First-principles data

InGaZnO4 quenched into the amorphous state at 270 K ps⁻¹, Zn atom (bonded to 4 O at 1.93 to 2.09 Å), defect-free, quenched sample 4; HSE06 on r2SCAN geometries (remark: such values missed their lab check; a learned potential made the glass; the sign means little, as η is near 1); C_Q (e²qQ/h) of ⁶⁷Zn: -19.2 MHz
In-Ga-Zn oxide (amorphous, 3:1:2 metal atomic ratio), Zn atom (bonded to 4 O at 1.95 to 2.01 Å), defect-free, quenched sample 5; HSE06 on r2SCAN geometries (remark: such values missed their lab check; a learned potential made the glass; the sign means little, as η is near 1); C_Q (e²qQ/h) of ⁶⁷Zn: -12.4 MHz
amorphous In-Zn oxide (In:Zn = 1:3), Zn atom (bonded to 5 O at 2.00 to 2.15 Å), defect-free, quenched sample 4; r2SCAN with semicore states (remark: such values missed their lab check; a learned potential made the glass); C_Q (e²qQ/h) of ⁶⁷Zn: 14.1 MHz
In-Ga-Zn oxide (amorphous, 1:1:4 metal atomic ratio), Zn atom (bonded to 4 O; 3.19 Å from the defect) at an O vacancy holding one H (charge -1; as H on metal; the missing O was bonded to 4 Zn; nearest metals Zn at 1.1 Å, Zn at 1.6 Å, Zn at 2.2 Å, Zn at 3.2 Å and Zn at 3.3 Å); HSE06 on r2SCAN geometries (remark: such values missed their lab check; a learned potential made the glass; metals trap two of the electrons, and in HSE06 such forms are almost never as stable as charge +1; includes a lasting rearrangement of the glass); C_Q (e²qQ/h) of ⁶⁷Zn: 21.8 MHz
In-Ga-Zn oxide (amorphous, 1:3:2 metal atomic ratio), Zn atom (neighbours O at 1.90, 2.01, 2.08 and 2.20 Å; nearest metal Zn at 3.04 Å; 3.81 Å from the defect) at an O vacancy (charge +2; the missing O was bonded to 3 Ga; nearest metals Ga at 1.7 Å, Ga at 1.9 Å, Zn at 3.1 Å, Zn at 3.3 Å and Ga at 3.4 Å); LAK on r2SCAN geometries (remark: such values missed their lab check; a learned potential made the glass; includes a lasting rearrangement of the glass); C_Q (e²qQ/h) of ⁶⁷Zn: 40.9 MHz; EFG asymmetry parameter η: 0.34
In-Ga-Zn oxide (amorphous, 1:3:6 metal atomic ratio), Zn atom (bonded to 5 O; 2.70 Å from the defect) at an O vacancy holding one H (charge -1; as H on metal; the missing O was bonded to 1 Ga and 2 Zn; nearest metals Ga at 1.5 Å, Zn at 1.7 Å, Zn at 1.8 Å, Zn at 2.7 Å and Ga at 3.3 Å); r²SCAN (remark: such values missed their lab check; a learned potential made the glass; metals trap two of the electrons, and in HSE06 such forms are almost never as stable as charge +1); C_Q (e²qQ/h) of ⁶⁷Zn: 19.5 MHz; EFG asymmetry parameter η: 0.87
amorphous In-Ga-Zn oxide (In:Ga:Zn = 2:1:3), Zn atom (bonded to 6 O at 1.98 to 2.38 Å), defect-free, quenched sample 2; LAK on r2SCAN geometries (remark: such values missed their lab check; a learned potential made the glass); C_Q (e²qQ/h) of ⁶⁷Zn: 19.5 MHz
In-Ga-Zn oxide (amorphous, 2:1:2 metal atomic ratio), Zn atom (bonded to 4 O; 3.83 Å from the defect) at an O vacancy (charge +2; the missing O was bonded to 3 In; nearest metals In at 2.5 Å, In at 2.5 Å, In at 2.5 Å, In at 3.3 Å and Zn at 3.4 Å); r²SCAN (remark: such values missed their lab check; a learned potential made the glass; includes a lasting rearrangement of the glass); C_Q (e²qQ/h) of ⁶⁷Zn: -24.4 MHz; EFG asymmetry parameter η: 0.58